Simulation summary

At the DFT-PBE level, Cd$_{2}$HgZnS$_{4}$ (P3m1, #156) (uniaxial [11$\bar{2}$0] strain of -1%) shows an E$_{strain}$ of 0.398 meV atom⁻¹ and a uniaxial stress (tension positive) of -0.514 GPa.